Computed values

[DFT-r2SCAN] Fe2Ni7 (P-31m, No. 162), (0001) surface plane, 6.0 Å film: mean distance to the nearest neighbour = 2.441 Å, distance between the film's outermost nuclei = 3.950 Å, shortest distance between two atoms = 2.441 Å
[DFT-PBEsol] Ba3Sc2Bi4 (C2/m, No. 12), (010) surface plane, 9.9 Å film: mean distance to the nearest neighbour = 3.014 Å, distance between the film's outermost nuclei = 7.989 Å, shortest distance between two atoms = 2.751 Å
[DFT-r2SCAN] RhCoCu2Al6 (P3m1, No. 156), (11-20) surface plane, 6.1 Å film: mean distance to the nearest neighbour = 2.441 Å, distance between the film's outermost nuclei = 4.337 Å, shortest distance between two atoms = 2.370 Å
[DFT-HSE06] Sr4SbTe2Cl (I4/mmm, No. 139), (100) surface plane, 9.8 Å film: mean distance to the nearest neighbour = 3.203 Å, distance between the film's outermost nuclei = 6.862 Å, shortest distance between two atoms = 3.117 Å
[DFT-PBEsol] SrCuMnGe2 (I-4m2, No. 119), (100) surface plane, 8.4 Å film: mean distance to the nearest neighbour = 2.558 Å, distance between the film's outermost nuclei = 6.572 Å, shortest distance between two atoms = 2.368 Å
[DFT-r2SCAN] Pd6Ag5Bi (Cmmm, No. 65), (010) surface plane, 12.5 Å film: mean distance to the nearest neighbour = 2.758 Å, distance between the film's outermost nuclei = 11.11 Å, shortest distance between two atoms = 2.706 Å
[DFT-r2SCAN] Ta2MoSi2 (P4/mbm, No. 127), (100) surface plane, 13.1 Å film: mean distance to the nearest neighbour = 2.505 Å, distance between the film's outermost nuclei = 11.79 Å, shortest distance between two atoms = 2.407 Å
[DFT-PBEsol] TaV2N (C2/m, No. 12), (001) surface plane, 5.6 Å film: mean distance to the nearest neighbour = 1.923 Å, distance between the film's outermost nuclei = 4.556 Å, shortest distance between two atoms = 1.802 Å